Computed values

DFT-r2SCAN gives Ta2RhCu (P4mm) a volume per atom of 15.4 Å³ per atom.
DFT-r2SCAN gives MoIrP (Pnma) a volume per atom of 13.8 Å³ per atom.
DFT-r2SCAN predicts that Ba6NiAgAu2 (R3) has a volume per atom of 42.9 Å³ per atom.
r²SCAN+rVV10 gives Fr₂NaTlCl₆ (Fm3̄m) a volume per atom of 30.1 Å³ per atom.
DFT-r2SCAN gives AgAu₄Zn₇ (P1̄) a volume per atom of 16.2 Å³ per atom.
DFT-r2SCAN predicts that MnRhZn (Cm) has a volume per atom of 13.8 Å³ per atom.
r²SCAN+rVV10 gives TlCuRuCl₆ (P2₁) a volume per atom of 24.6 Å³ per atom.
DFT-r2SCAN gives Zr₂CoCu (P2₁/m) a volume per atom of 16.9 Å³ per atom.
DFT-r2SCAN gives RbNaPtS₂ (Cmc2₁) a volume per atom of 24.0 Å³ per atom.
r²SCAN+rVV10 predicts that Cs4HfTe4 (I-42m) has a volume per atom of 49.9 Å³ per atom.
DFT-r2SCAN predicts that Ti₄Ge₂CO (P3̄m1) has a volume per atom of 13.0 Å³ per atom.
r²SCAN+rVV10 gives MnIn2SeS3 (P1) a volume per atom of 25.3 Å³ per atom.
DFT-r2SCAN gives LiPuO₃ (Pnma) a volume per atom of 12.6 Å³ per atom.
r²SCAN+rVV10 gives Cs2CdHfTe4 (Fddd) a volume per atom of 42.6 Å³ per atom.
DFT-r2SCAN gives Ti₂V₂Pd (I4/mmm) a volume per atom of 14.8 Å³ per atom.
r²SCAN+rVV10 predicts that Cs₂GeBr₂Cl₄ (I4/mmm) has a volume per atom of 30.5 Å³ per atom.